First-principles data

| Crystal | Space group | System | Method | Result |
|---|---|---|---|---|
| TiCo4Au | F-43m | - | LDA | density of states within about 0.4 eV of the Fermi level 1.342 states/eV per atom; spin polarisation near the Fermi level -58.54 %; largest spin moment on one atom 1.256 μB |
| Sr2CuSi | R3m | Ca substituting for Sr (site 2 of 2), 1 in 26 | r2SCAN | density of states within about 0.4 eV of the Fermi level 0.590 states/eV per atom |